According to r2SCAN meta-GGA, an N dangling bond (backed by two Si) with added H near the interface of SiO2 on Si3N4 (distance from interface 2 into the amorphous Si<sub>3</sub>N<sub>4</sub>: 6.6 Å) (remark: one site in one model; one charge is only metastable; the glass itself may hold the carrier; a lower structure may be missing; the same calculation in HSE06 missed its lab check) has a transition level above valence band of amorphous Si3N4 (+1/0) of -0.30 eV.